Q: What does RPBE on rescaled r2SCAN geometries give for an isolated [110] wire in vacuum, 1.94 nm in diameter, of nickel monoaluminide (NiAl) in Pm-3m (102 atoms per repeat, as Al51Ni51) (remark: not checked against measurements)?
A: The excess energy over the bulk crystal (0 K) is 0.286 eV/atom and the excess energy per nominal surface area (0 K) is 1.83 J/m².

Q: What does r²SCAN give for an O atom (bonded to 1 In and 3 Zn; 3.53 Å from the defect) at an O vacancy (charge +2; the missing O was bonded to 1 In and 2 Zn; nearest metals In at 2.2 Å, Zn at 2.3 Å, Zn at 2.5 Å, In at 3.2 Å and In at 3.7 Å) in amorphous In-Zn-O with In:Zn = 5:1 (remark: not checked against measurements; a learned potential made the glass; without the cell's charged background, about 0.2 eV higher per unit of positive charge; with the core hole its sign may differ)?
A: The initial-state O 1s binding-energy shift (relative to its element's mean in the defect-free film) is 0.16 eV and the initial-state O 1s binding-energy shift (relative to the same atom without the defect) is 0.14 eV.

Q: What does GGA-PBEsol give for Mg diffusion along the Σ5 (310)[001] symmetric tilt grain boundary in fcc Rh (remark: the same calculation in r2SCAN missed its lab check; may depend on the cell's width)?
A: The migration barrier of the Mg interstitial or interstitialcy (along [001]) is 0.97 eV.

Q: What does RPBE//rev-vdW-DF2 give for the dissociation of adsorbed SiH3Cl into adsorbed SiH3 and adsorbed Cl on the Si-terminated (111) surface of NiSi2 precovered with 9.5 Cl per nm² (1.15 nm² cell) (remark: the surface itself rearranges; the layer rearranges into a higher form than its reference, and a lower one may exist)?
A: The reverse activation barrier from the separately adsorbed products is 1.59 eV and the energy of the transition state relative to the gas-phase reactant is 4.33 eV.

Q: What does LAK on r2SCAN geometries give for an In atom (bonded to 5 O; 3.23 Å from the defect) at an O vacancy with one H 3.9 Å away (charge -1; as H on metal; the missing O was bonded to 2 In and 1 Zn; the metals nearest to the vacant site are Ga at 1.1 Å, Zn at 1.8 Å, Zn at 2.0 Å, In at 3.3 Å and Zn at 3.4 Å) in amorphous In-Ga-Zn oxide (In:Ga:Zn = 3:1:1) (remark: such values missed their lab check, which had only other elements; a learned potential made the glass; it may ionize in a larger cell; metals trap two of the electrons, and in HSE06 such forms are almost never as stable as charge +1)?
A: The quadrupole coupling C_Q of ¹¹⁵In is 171 MHz.

Task: estimate the r²SCAN result for the (Mg_Zn–Si_Zn) defect complex in zincite (zinc oxide) (charge +2, Cs symmetry) (remark: further local modes may be missing).
Answer: mean distance from Si to 4 O neighbours (for the defect's Si) 1.663 Å, mean distance from Mg to 3 O neighbours (for the defect's Mg) 1.947 Å and net spin moment 0 μB

Task: estimate the GGA-PBEsol result for the band of the bend of CH bonded to two C and O (mixed with the umbrella of CH3 bonded to C; 2 modes per cell) at the reacting site after the step O-SiMe3* + AlMe2(OiPr) → O-AlMe(OiPr)* + SiMe4 (earlier: SiMe3(NMe2) binds at O-H and loses NMe2 as HNMe2) on alpha-cristobalite SiO2 (101) surface carrying 4.9 × 10¹⁴ single silanols/cm² (1.6 nm² cell) (remark: not checked against measurements; the product may have lower forms).
Answer: infrared intensity (per cell, field normal to the surface) 7.0 km/mol

Task: estimate the harmonic transition-state theory on rev-vdW-DF2 result for the reaction Mo(OH)Cl4* → MoCl4* + OH* on Mo/Si-terminated tetragonal MoSi2(110) (remark: this method missed its lab check on barriers).
Answer: log10 of the forward rate constant in s⁻¹ (200 °C) 4.3, log10 of the forward rate constant in s⁻¹ (300 °C) 5.9, log10 of the forward rate constant in s⁻¹ (400 °C) 7.0 and log10 of the backward rate constant in s⁻¹ (300 °C, per site at unit coverages) 3.2

Task: estimate the HSE06 result for the (La_Al–H_i) defect complex in alpha-alumina in R-3c (in its lowest form at each charge) (remark: not checked against measurements).
Answer: transition level above the valence band top at a hydrostatic volume change of -1.5% (+1/-1) 5.686 eV, transition level above the valence band top at a hydrostatic volume change of +1.5% (+1/-1) 5.620 eV, transition level above the valence band top at -2% biaxial strain in the (001) plane (+1/-1) 5.804 eV, transition level above the valence band top at +2% biaxial strain in the (001) plane (+1/-1) 5.279 eV, transition level above the valence band top at -1% strain under uniaxial stress along [100] in the most favourable orientation (+1/-1) 5.654 eV and transition level above the valence band top at +1% strain under uniaxial stress along [100] in the most favourable orientation (+1/-1) 5.553 eV

Q: What does RPBE on rescaled r2SCAN geometries give for an extra Br atom in amorphous TiSi (in one cell, at the most stable site, with nearby atoms Ti 2.53, Ti 2.56, Ti 2.56, Ti 2.62, Ti 2.70, Ti 2.71, Ti 3.23 Å away, without zero-point energy) (remark: not checked against measurements; a site's energy may be too low, if the glass itself settled; a most stable site has a host atom moved to another place, and a lower one may have been missed; a learned potential made the glass)?
A: The solution energy at the most stable site (per atom, from Br2 gas) is 0.57 eV.

Task: estimate the r²SCAN result for an atom of copper replacing nickel at the coincidence interface joining the (110) face of NiAl to the (0001) face of ruthenium (one solute atom per 0.93 nm², matched at 8:15 surface cells, rotated by 30°, Ru strained by -0.2% and -2.2%) (remark: not checked against measurements; an idealized interface, with no sites tried inside the Ru; the conductor would break within itself first).
Answer: free-surface segregation energy from a substitutional site in bulk NiAl (negative if bound) (solute on the Ru fracture surface) 0.92 eV

Task: estimate the r²SCAN result for an O atom (bonded to 3 Zn; 2.99 Å from the defect) at interstitial H (charge +1; as a hydroxyl; nearest metals Zn at 2.3 Å, Zn at 2.4 Å, Ga at 2.6 Å, Zn at 2.7 Å and Zn at 3.1 Å) in amorphous Ga-Zn-O with Ga:Zn = 1:2 (remark: such values missed their lab check; a learned potential made the glass; includes a lasting rearrangement of the glass; the sign means little, as η is near 1).
Answer: quadrupole coupling C_Q of ¹⁷O 4.74 MHz and field-gradient asymmetry η 0.96

Q: What does r2SCAN-D4//ωB97X-D3(BJ) give for gaseous TeCl(OtBu) (name: (tert-butoxo)chlorotellurium) (remark: not checked against measurements)?
A: The vertical ionization energy is 7.99 eV, the adiabatic ionization energy is 7.88 eV, the vertical electron affinity is 0.43 eV, the adiabatic electron affinity is 2.04 eV and the anion vertical detachment energy is 3.03 eV.

Q: What does PBEsol ΔSCF on r2SCAN+rVV10 geometries give for a C atom (bonded to 2 H, C and Al, and to Ti of the surface) of intact adsorbed AlEt3 on clean anatase-TiO2(101) slab (coverage 0.86 per nm²) (remark: its lab check passed, but had no case like this; at best metastable, as a reacted form is lower)?
A: The core-level C 1s binding energy (from the vacuum level of the adsorbate-free surface, calibrated to one measured line) is 288.85 eV.

Q: What does r2SCAN+rVV10 give for (001)-oriented polar orthorhombic Hf0.5Zr0.5O2 (space group Pca2_1) between short-circuited (110)-oriented tungsten electrodes (8 cation planes thick, ordered alloy, bcc W strained to fit the film, abrupt single-domain model, polarization counted from cubic fluorite, with Ti in place of the metal of the electrode's first plane at its top interface, polarized toward the top interface, planes counted from the interface that the polarization points away from) (remark: not checked against measurements)?
A: The out-of-plane polar cation-anion offset in cation plane 2 is 0.22 Å, the out-of-plane polar cation-anion offset in cation plane 3 is 0.23 Å, the out-of-plane polar cation-anion offset in cation plane 4 is 0.24 Å, the out-of-plane polar cation-anion offset in cation plane 5 is 0.24 Å, the out-of-plane polar cation-anion offset in cation plane 6 is 0.23 Å and the out-of-plane polar cation-anion offset in cation plane 7 is 0.22 Å.

Task: estimate the CCSD(T)//ωB97X-D3(BJ) result for the gas-phase dissociative electron attachment e⁻ + Te(OiPr)2 → Te(OiPr)⁻ + OiPr (remark: not checked against measurements).
Answer: thermochemical threshold energy at 0 K 0.69 eV

Task: estimate the r2SCAN+rVV10 result for Ta(NtBu)(NEt2)3 adsorbed on bare In0.5Ga0.5As(110) (coverage 0.51 per nm², intact) (remark: this method missed its lab check; the alloy is an ordered stand-in).
Answer: adsorption energy (negative if bound) -1.53 eV

Q: What does RPBE give for an isolated Nb adatom on Zr(0001) (remark: the same calculation in r2SCAN+rVV10 missed its lab check on metal adatoms; the program warned about an electronic state; the slab's magnetism may be an artefact)?
A: The adsorption energy from the free atom (negative if bound) is -4.594 eV.

Q: What does r2SCAN+rVV10 give for the reaction Si-O + H2S → Si-SH + H-O of one molecule with one Si-O bond in BPSG with an atomic ratio B:P:Si = 3:2:14 (modeled as Si28B6P4O75) (mean over 3 typical bonds) (remark: this method missed its lab check on reaction energies; the glass is a bond-switching model)?
A: The reaction energy (from the free gas and the empty glass, negative if favourable) is 1.37 eV.

Task: estimate the PBEsol on r2SCAN geometries result for the Ta_Hf defect in hafnium carbide (HfC) in Fm-3m (remark: not checked against measurements).
Answer: solution energy (against bulk Ta and bulk Hf) 0.26 eV

Task: estimate the RPBE//rev-vdW-DF2 result for the splitting of adsorbed Si3H8 into adsorbed SiH3SiHSiH3 and one hydrogen adatom on Si-terminated Mo3Si(110) with silicon predeposited at an areal density of 8.9 atoms/nm² (1.35 nm² cell) (remark: not checked against measurements).
Answer: reaction energy (each species adsorbed separately) -1.01 eV

Task: estimate the GGA-PBEsol result for P21/c ZrO2 with 12.5% of the cations replaced by Sc, charge-balanced by O vacancies at 3.12% site concentration (clamped to the polar phase's (001) plane at -2% biaxial strain, in its own lowest orientation, one quasi-random Zr28Sc4O62 cell) (remark: not checked against measurements; the polar phase is strongly distorted).
Answer: energy relative to the polar Pca21 film -21.9 meV per formula unit

Task: estimate the r²SCAN result for an In atom (bonded to 5 O and 1 H; to 6 O without the defect; 2.15 Å from the defect) at an O vacancy holding one H (charge +1; as H on metal; the missing O was bonded to 3 In; nearest metals In at 2.0 Å, In at 2.3 Å, In at 2.4 Å, In at 3.1 Å and In at 3.2 Å) in amorphous In-Zn oxide (In:Zn = 2:1) (remark: such values missed their lab check, which had only other elements; a learned potential made the glass; the structure isn't a minimum in HSE06).
Answer: quadrupole coupling C_Q of ¹¹⁵In -164 MHz and field-gradient asymmetry η 0.55

Q: What does ωB97M-V/SMD//B3LYP-D4 give for aqueous-phase scission of the silicon–oxygen bond in Si(OH)F2-OSiH3 (a molecular model for SiO2) by the OH⁻ ion (4 further explicit waters, etchant at 1 mol/L, associative path) (remark: this method missed its lab check)?
A: The Gibbs energy of the reactant complex relative to the separated reactants (25 °C) is -41.1 kJ/mol, the Gibbs energy of the first transition state relative to the separated reactants (Si-O forms and H transfer, 25 °C) is 13.0 kJ/mol, the Gibbs energy of the first intermediate relative to the separated reactants (adduct, 25 °C) is 12.6 kJ/mol, the Gibbs energy of the second intermediate relative to the separated reactants (adduct, 25 °C) is -59.7 kJ/mol, the Gibbs energy of the third transition state relative to the separated reactants (Si-O breaks, 25 °C) is 4.8 kJ/mol and the Gibbs energy of the product complex relative to the separated reactants (25 °C) is -31.9 kJ/mol.